First-principles data

Calculations on RbAuSe₂O₈ [P1̄, No. 2] with r2SCAN with spin–orbit coupling yield a valence spin splitting of 0.00 meV, a valence spin splitting coefficient α of 0.00 eV Å, a conduction spin splitting of 0.00 meV and a conduction spin splitting coefficient α of 0.00 eV Å.